First-principles data

We ran r2SCAN+U on strontium iron osmium oxide (Sr₂FeOsO₆) (P4/mmm) and found that its mass density is 7.01 g/cc.
We ran DFT (r2SCAN) on ordered Cs₀.₈₇₅Na₀.₁₂₅Si (Pa3̄) and found that its mass density is 3.14 g/cc, its energy above the convex hull of competing phases is -12 meV/atom and its cohesive energy Ec is 2.87 eV/atom.
When titanium beryllium phosphide (TiBeP) (P4/nmm) is calculated with DFT (r2SCAN), the mass density is 4.02 g/cc, the energy above the convex hull of competing phases is 190 meV/atom, the cohesive energy Ec is 4.65 eV/atom and the DOS(EF) is 0.53 per eV per atom.
We ran r2SCAN+U on Mn2CrRuO6 (R3) and found that its mass density is 5.58 g/cc and its energy above the convex hull of competing phases is 43 meV/atom.
We ran DFT (r2SCAN) on LuTaGe (I4/mmm) and found that its mass density is 11.84 g/cc, its energy above the convex hull of competing phases is 18 meV/atom, its cohesive energy Ec is 6.02 eV/atom and its DOS(EF) is 0.58 per eV per atom.
We ran r2SCAN+U on Cr2 F1 O3 (Pmc2₁) and found that its mass density is 4.41 g/cc and its DOS(EF) is 0.062 per eV per atom.
We ran r2SCAN+rVV10 on Cs2LuCrS4 (R-3m) and found that its mass density is 5.16 g/cc, its energy above the convex hull of competing phases is 29 meV/atom and its cohesive energy Ec is 4.42 eV/atom.
When Li1 N2 P1 (I4̄2d) is calculated with r2SCAN+rVV10, the mass density is 2.97 g/cc and the cohesive energy Ec is 4.70 eV/atom.
When LiCrF6 (R-3) is calculated with r2SCAN+U, the mass density is 3.10 g/cc and the energy above the convex hull of competing phases is -22 meV/atom.
We ran DFT (r2SCAN) on B2 Li2 Se5 (C2/c) and found that its mass density is 4.27 g/cc, its energy above the convex hull of competing phases is -8 meV/atom and its cohesive energy Ec is 3.74 eV/atom.
We ran r2SCAN+rVV10 on Ca1 H6 O13 S3 (R3c) and found that its mass density is 2.24 g/cc, its energy above the convex hull of competing phases is 25 meV/atom and its cohesive energy Ec is 4.24 eV/atom.
When iron cobalt germanide (Fe₄Co₅Ge₃) (Pmmm) is calculated with DFT (r2SCAN), the mass density is 8.76 g/cc, the energy above the convex hull of competing phases is 62 meV/atom, the cohesive energy Ec is 4.62 eV/atom and the DOS(EF) is 0.25 per eV per atom.
We ran r2SCAN+U on CsCo2F7 (P4/mmm) and found that its mass density is 4.17 g/cc.
We ran DFT (r2SCAN) on bismuth copper tungsten oxide (BiCuW₂O₈) (P1̄) and found that its mass density is 7.98 g/cc, its energy above the convex hull of competing phases is 27 meV/atom and its cohesive energy Ec is 5.62 eV/atom.
When strontium copper iridium oxide (Sr₄Cu₃IrO₁₂) (Im3̄m) is calculated with DFT (r2SCAN), the mass density is 6.60 g/cc, the energy above the convex hull of competing phases is 117 meV/atom, the cohesive energy Ec is 4.65 eV/atom and the DOS(EF) is 0.54 per eV per atom.
When H6 O10 S2 Sr1 (C2) is calculated with r2SCAN+rVV10, the mass density is 2.59 g/cc, the energy above the convex hull of competing phases is 33 meV/atom and the cohesive energy Ec is 4.23 eV/atom.
We ran r2SCAN+rVV10 on rubidium silver bismuth chloride (Fm3̄m) and found that its mass density is 3.85 g/cc, its energy above the convex hull of competing phases is 29 meV/atom and its cohesive energy Ec is 3.10 eV/atom.
We ran r2SCAN+U on strontium iron titanium oxide (Sr₂FeTiO₆) (P4/mmm) and found that its mass density is 5.32 g/cc, its energy above the convex hull of competing phases is 22 meV/atom and its DOS(EF) is 0.11 per eV per atom.
We ran DFT (r2SCAN) on Pd₂GaSn intermetallic (Pmn2₁) and found that its mass density is 9.48 g/cc, its cohesive energy Ec is 4.11 eV/atom and its DOS(EF) is 0.344 per eV per atom.
We ran DFT (r2SCAN) on Li7Mg4Bi5 (I-4) and found that its mass density is 5.08 g/cc, its energy above the convex hull of competing phases is 7 meV/atom and its cohesive energy Ec is 2.39 eV/atom.
We ran r2SCAN+rVV10 on rubidium manganese beryllium arsenide (RbMnBe₃As₃) (P4mm) and found that its mass density is 4.33 g/cc and its cohesive energy Ec is 3.52 eV/atom.
We ran r2SCAN+U on potassium scandium chromium oxide (K₂ScCrO₄) (P2/m) and found that its mass density is 3.87 g/cc and its energy above the convex hull of competing phases is 22 meV/atom.
When barium magnesium carbonate (R3̄m) is calculated with r2SCAN+rVV10, the mass density is 3.92 g/cc, the energy above the convex hull of competing phases is 2 meV/atom and the cohesive energy Ec is 6.03 eV/atom. In the lab, BaMg(CO3)2 (norsethite) shows a density of 3.838 g/cm³ (298 K, X-ray cell volume).
We ran r2SCAN+U on FeOF (P-6m2) and found that its mass density is 4.08 g/cc and its energy above the convex hull of competing phases is 95 meV/atom. Experimentally, FeOF (rutile, P42/mnm) has a density of 4.56 g/cm³ (X-ray density, X-ray cell).